Simulation summary

r2SCAN predicts that Li2FeVO4 (C2221) has a density of 4.44 g/cm^3, an energy relative to competing phases of 60 meV per atom, a cohesive energy (E$_{coh}$) of 5.20 eV/atom and a N(E$_{F}$) of 0.25 per eV per atom.

r2SCAN+rVV10 predicts that EuCuAs (P63/mmc) has a density of 7.79 g/cm^3, an energy relative to competing phases of -68 meV per atom, a cohesive energy (E$_{coh}$) of 4.19 eV/atom and a N(E$_{F}$) of 0.35 per eV per atom.